Calculated properties

According to SevenNet-l3i5 (machine-learned potential), ZnLuGe (space group P6₃/mmc) has an E_f of -0.54 eV atom⁻¹.

At the MACE-MPA-0 (machine-learned potential) level, Ni₉In₂Co (space group P4/mmm) shows an E_f of -0.02 eV atom⁻¹.

At the DFT (PBEsol) level, EuAgTeF (space group P4/nmm) shows an E_f of -1.88 eV atom⁻¹.

At the DFT (PBEsol) level, Pb2Mg3S4Se (space group R3m) shows an E_f of -0.92 eV atom⁻¹.